According to RPBE//r2SCAN+rVV10, the etch step (*Si)GeH2Cl + H2O(g) → *SiH + GeH2Cl(OH)(g) (H2O breaking the last Ge-Si back bond) on (111)-oriented silicon in which every top surface atom carries one H atom (cell area 1.15 nm²) (remark: not checked against measurements) has an adsorption energy of the pre-reaction complex (negative if exothermic) of -0.03 eV, a ΔE_rxn with reactants and products at infinite separation of -0.03 eV, a ΔE_rxn from isolated reactants to adsorbed products (before desorption) of 0.09 eV and an energy required to desorb the volatile reaction product of -0.12 eV. According to r2SCAN+rVV10//rev-vdW-DF2, the reaction SiH3CH3* → CH3* + SiH3* on Si-terminated IrSi(011) (axes b < a < c) precovered with 8.9 CH3 per nm² (supercell area of 1.57 nm²) (remark: not checked against measurements; the layer rearranges into a lower form than its reference; the layer has a lower arrangement that the search missed) has an energy change of the surface reaction, each species adsorbed on its own of -0.10 eV.